Computed values

We ran rev-vdW-DF2 on bromine transfer from adsorbed Al(CH$_3$CH(CH$_2$)CH$_3$)Br to the Al/Sc-terminated Al$_3$Sc(111) surface leaving adsorbed Al(CH$_3$CH(CH$_2$)CH$_3$) and found that its Al–Br distance in the transition state, breaking bond is 3.26 Å, its imaginary frequency of the transition state (magnitude, rigid slab) is 34 cm^-1 and its ZPE(TS) − ZPE(reactant state) is -0.01 eV.
When an isolated 3.07 nm thick (111) slab of CoSi$_2$ (Fm$\bar{3}$m, no. 225) (30 atomic layers, Si termination top and bottom, bulk-truncated d$_{12}$(Si–Co) = 0.77 Å, ordered O adatoms (8.2 nm⁻²) on the top face only, 300 K, I ∥ [1$\bar{2}$1]) is calculated with r²SCAN (remark: not checked against measurements), the width-normalized ballistic conductance at ΔE$_F$ = -0.2 eV is 30.7 G₀/nm, the width-normalized ballistic conductance at ΔE$_F$ = -0.1 eV is 29.2 G₀/nm, the width-normalized ballistic conductance at ΔE$_F$ = +0.1 eV is 26.5 G₀/nm and the width-normalized ballistic conductance at ΔE$_F$ = +0.2 eV is 24.8 G₀/nm.
When an interstitial chromium atom in orthorhombic Ta$_3$N$_5$ is calculated with r2SCAN with HSE06 band edges (remark: a lower state may be missing), the zero-phonon line (ZPL) for electron capture at q = +3 is 1.16 eV, the reorganisation energy λ for electron capture by a centre of charge +3 is 0.82 eV, the mean phonon energy ħω for electron capture at q = +3 is 46 meV, the lower limit of the Huang-Rhys parameter for electron capture at q = +3 is 17.7 and the classical electron capture barrier for charge state +3 is 0.04 eV.
When perovskite SrTiO3 with 1 Cd for Sr in 4 formula units (stress-free, space group Amm2, pseudocubic axes a ≤ b ≤ c, single domain at 0 K and fixed strain) is calculated with LDA (remark: the same calculation in r2SCAN+rVV10 missed its lab check; functionals disagree on how polar it is; the cell is polar, so this may be a frozen ferroelectric's response; omits the quantum motion that keeps real SrTiO3 non-polar), the large-signal ε$_r$ (E ∥ a, ±1 MV/cm) is 186, the electric-field-induced polarisation in the a direction at 1 MV/cm is 16.36 μC/cm² and the energy storage density (ESD) for a field of 1 MV/cm parallel to a is 5.88 J/cm³.
When 3-hexyne adsorbed on amorphous SiO2 with 4.1 OH per nm² (coverage 0.69 per nm², intact) is calculated with ωB97M-V//r2SCAN+rVV10 (remark: the same calculation in r2SCAN+rVV10 missed its lab check; one small patch, and a learned potential made the glass; the surface is metastable, as it has a lower form), the electronic adsorption energy ΔE$_{ads}$, exothermic negative is -0.86 eV.
When the step in which adsorbed Rh(CH₃)Cl₂ and adsorbed H react to give adsorbed RhCl₂ and adsorbed CH₄ on Al/Rh-terminated RhAl(110) is calculated with harmonic transition-state theory on RPBE//rev-vdW-DF2, the log10 k$_{fwd}$ (s⁻¹ per site, unit coverages) at 200 °C is 5.3, the log10 k$_{fwd}$ (s⁻¹ per site, unit coverages) at 300 °C is 6.7, the log10 k$_{fwd}$ (s⁻¹ per site, unit coverages) at 400 °C is 7.8 and the log10 of the site-normalized backward rate constant in s⁻¹ at unit coverages, 300 °C is -1.3.
We ran optB88-vdW//rev-vdW-DF2 on *SiF₂I₂ → *SiFI₂ + *F on the Ni/Si-terminated NiSi(111) facet (remark: the same calculation in rev-vdW-DF2 missed its lab check; only an estimate, as no saddle converged) and found that its forward activation barrier from the adsorbed reactant is 1.01 eV and its energy of the activated complex relative to the reactant in the gas phase is 0.34 eV.
We ran r2SCAN ΔSCF on r2SCAN+rVV10 geometries on an O atom (in CO2; bonded to C, and to Si of the surface) of reacted CO2 (inserted into a surface Si-Si bond) on Si(100)-(2×1) with the dangling bond of every dimer atom saturated by one H (θ = 0.85 nm⁻²) (remark: not checked against measurements; other products may be lower) and found that its ΔBE(O 1s) vs. O bonded to C in CO$_2$(g) is -4.66 eV, its initial-state contribution to the O 1s core-level shift relative to O bonded to C in gas-phase CO$_2$ is -1.23 eV and its final-state relaxation contribution to the O 1s chemical shift from oxygen bonded to carbon in the free CO$_2$ molecule is -3.43 eV.
When atomic F adsorbed on Si-terminated tetragonal MoSi2(112) is calculated with rev-vdW-DF2, the ZPE change on adsorption is 0.05 eV, the net QTAIM charge on the adsorbate is -0.87 e, the change in work function due to adsorption of one adsorbate per 1.24 nm² is 0.25 eV and the largest harmonic frequency of the adsorbed species is 609 cm^-1.
We ran transition-state theory on optB88-vdW//r2SCAN+rVV10 on the reaction Ru(dmbd)(CO)3 → Ru(dmbd)(CO)2* + CO* (Ru(dmbd)(CO)3 = tricarbonyl(2,3-dimethylbutadiene)ruthenium) at a full inhibitor layer of butanal (bound by butanal → C4H7O* + ½ H2; 3.8 per nm²) on bare Ru(0001) (1.57 nm² cell, gas at 10 Pa) (remark: not checked against measurements; an unconfirmed saddle; the inhibitors move aside, over an unknown barrier; the product can fall back, so it assumes a further step that takes 1 s; the top may be a constrained point on the way into the layer; with estimated vibrations) and found that its log10 of the net rate per site in s⁻¹ at 150 °C, ignoring competing reactions is -9.5, its log10 of the net rate per site in s⁻¹ at 250 °C, ignoring competing reactions is -8.3 and its log10 of the net rate per site in s⁻¹ at 350 °C, ignoring competing reactions is -8.7.
We ran PBEsol ΔSCF on r2SCAN+rVV10 geometries on a C atom (bonded to 2 H, O and C) of intact adsorbed EtOH on amorphous InGaZnO$_4$ surface at a coverage of 6.9 OH per nm² (θ = 0.86 nm⁻²) (remark: not checked against measurements; one small patch, and a learned potential made the glass; the surface is metastable, as it has a lower form) and found that its core-level C 1s binding-energy shift (relative to C bonded to 2 H, O and C in gaseous EtOH) is -1.35 eV.
When gaseous TaF5⁻ (doublet, anion of: tantalum pentafluoride) is calculated with ωB97X-D3(BJ), the ZPE is 0.253 eV, the ω$_{min}$ (harmonic) is 12 cm^-1 and the largest harmonic wavenumber is 625 cm^-1.
When AlN (wurtzite), B content 16.7% of cation sites ((0001) film, -3% epitaxial strain, one Al$_{40}$B$_8$N$_{48}$ SQS supercell, single-domain state) is calculated with LDA (remark: the same calculation in r2SCAN+rVV10 missed its lab check; linear only in small strains; functionals disagree widely), the out-of-plane d$_{33}$,f of a substrate-clamped film is 0.56 pm/V.
We ran r2SCAN molecular dynamics on one impact of a neutral 15 eV Ar atom on clean (111) surface of copper (perpendicular incidence, nominal impact point 0.1 Å from the topmost Cu, incidence axis 0.10 Å from Cu in the top layer and 1.36 Å from Cu 2.1 Å below that layer, T$_s$ = 0 K, depth zero at the host's topmost atom and increasing into the bulk) (remark: one trajectory, not a mean) and found that its change in potential energy ΔU at t = 1.3 fs is -0.03 eV, its change in potential energy ΔU at t = 8.9 fs is -0.02 eV, its change in potential energy ΔU at t = 16.6 fs is 0.14 eV, its change in potential energy ΔU at t = 24.4 fs is 1.25 eV, its change in potential energy ΔU at t = 35.1 fs is 10.06 eV and its change in potential energy ΔU at t = 60.2 fs is 6.96 eV.
When antiparallel bilayer ZrSe$_2$ with AbC AcB stacking (ε$_{xx}$ = ε$_{yy}$ = +2%, atomic planes listed from the bottom, A/B/C for anions and a/b/c for cations) is calculated with optB86b-vdW (remark: not checked against measurements), the valence band maximum with respect to the top-surface vacuum level is -5.801 eV and the CBM vs. vacuum (top surface) is -5.244 eV.
We ran r2SCAN + a Boltzmann size-effect model on Al$_2$NiSc (Cmcm, no. 63) (single-crystalline, (101) top surface, I ∥ [10$\bar{1}$], specularity parameter p = 0 at all surfaces) (remark: not checked against measurements; its bulk resistivity comes from a calculation that missed its lab check) and found that its ρ$_{film}$ (5 nm, 295 K) is 46.8 uOhm cm, its ρ$_{film}$ (10 nm, 295 K) is 34.6 uOhm cm and its ρ$_{film}$ (20 nm, 295 K) is 27.8 uOhm cm.
When NiRhAs (P4/nmm, no. 129) (DFT-r2SCAN optimised crystal structure) is calculated with LAK, the resistivity–mean free path product for transport along a, constant-λ approximation is 26.3 ×10⁻¹⁶ Ω m², the ρλ along the c axis at constant λ is 38.2 ×10⁻¹⁶ Ω m² and the ρλ product (constant mean free path, from the direction-averaged conductivity) is 29.4 ×10⁻¹⁶ Ω m².
When the reaction CH3* + H* → CH4(g) (recombinative desorption) at two neighbouring top atoms (Ga-CH3 and Ga-H) on otherwise H-covered GaN(0001), with one In atom in the nearest like top site that isn't bonded to the site (H on three top atoms in four, 1.05 nm² cell) is calculated with r2SCAN+rVV10, the R(C-H) in the transition-state geometry, new bond is 1.34 Å, the transition-state interatomic distance of the Ga–C bond broken in the reaction is 2.20 Å, the transition-state interatomic distance of the Ga–H bond broken in the reaction is 1.97 Å and the lower bound on the size of the imaginary frequency along the reaction coordinate at the TS is 1051 cm^-1.
We ran transition-state theory on r2SCAN+rVV10 on the reaction MoCp2H2 → MoH(C5H5)2* + H* (MoCp2H2 = bis(cyclopentadienyl)dihydridomolybdenum) at a full inhibitor layer of acetic acid (bound by AcOH → C2H3O2* + ½ H2; 7.4 per nm²), less one molecule per cell, on clean tungsten (110) surface (1.48 nm² surface unit cell, gas-phase pressure of 10 Pa) (remark: not checked against measurements; from a constrained structure, not a true saddle; its electronic state is in doubt; the final products' energy is unknown; the inhibitors move aside, over an unknown barrier; with estimated vibrations) and found that its log10 of the net rate per site in s⁻¹ at 150 °C, ignoring competing reactions is -35.1, its log10 of the net rate per site in s⁻¹ at 250 °C, ignoring competing reactions is -28.6 and its log10 of the net rate per site in s⁻¹ at 350 °C, ignoring competing reactions is -24.1.
We ran r2SCAN with semicore states on a Zn atom (bonded to 4 O at 1.97 to 2.04 Å) in a-In–Ga–Zn–O with cation ratio In:Ga:Zn = 1:1:4 (undefected host, quenched structure no. 3) (remark: such values missed their lab check; a learned potential made the glass; the sign means little, as η is near 1) and found that its C_Q(⁶⁷Zn) is -12.4 MHz.
When the etch step (*N)2(*NH)Ge(NH2) + HF(g) + H2O(g) → (*N)2(*NH)GeF + H2O(g) + NH3(g) (HF replacing NH2, with H2O as the proton's relay; Ge in place of the reacting Si atom) on β-Si3N4(0001) with 6.0 NH2 and 6.0 NH per nm² (1.50 nm² cell) is calculated with transition-state theory on RPBE//r2SCAN+rVV10 (remark: r2SCAN+rVV10 missed its lab check on barriers), the common logarithm of the rate coefficient in s⁻¹ for crossing the barrier from the adsorbed state at 25 °C is -5.6, the common logarithm of the rate coefficient in s⁻¹ for crossing the barrier from the adsorbed state at 250 °C is 2.0 and the common logarithm of the rate coefficient in s⁻¹ for crossing the barrier from the adsorbed state at 600 °C is 6.1.
When *MoF$_6$ → *MoF$_5$ + *F on Mo(321) predosed with hydrogen to 10.8 atoms nm⁻² (surface cell area 1.11 nm²) is calculated with r2SCAN+rVV10//rev-vdW-DF2 (remark: the same calculation in rev-vdW-DF2 missed its lab check on clean surfaces' barriers; an adsorbed state may be short-lived; a ligand has nearly left the adsorbed molecule; further bonds break past the saddle), the forward activation barrier from the adsorbed reactant is 0.01 eV.
When W–O bond cleavage in WO$_2$(OH)-OWO$_2$OH (a cluster model of WO$_3$) by NH$_3$ in aqueous solution (microsolvated by 3 extra waters, 1 mol/L etchant, metal binds the entering ligand first) is calculated with ωB97M-V/SMD//B3LYP-D4 (remark: this method missed its lab check; includes the metal's uptake of water; the metal may hold too few waters; forms with a further bridge, which can be much lower, were left out), the electronic energy of the reactant complex relative to the isolated reactants is -138.7 kJ mol⁻¹, the electronic energy of TS1 (W–N bond formation and H transfer) relative to the separated reactants is -57.6 kJ mol⁻¹, the electronic energy, with respect to the isolated reactants, of the intermediate with the bond unbroken and a new group other than H2O bound to the metal centre is -133.7 kJ mol⁻¹, the second-step (W–O bond scission) transition-state electronic energy relative to the reactants at infinite separation is -78.3 kJ mol⁻¹ and the E$_{el}$(product complex) − E$_{el}$(separated reactants) is -116.2 kJ mol⁻¹.
When the dissociative attachment of a free electron to GaH$_3$(CO) (gas phase, products GaH$_2$(CO)⁻ and H) is calculated with CCSD(T)//ωB97X-D3(BJ) (remark: not checked against measurements), the thermochemical threshold at 0 K is 2.05 eV.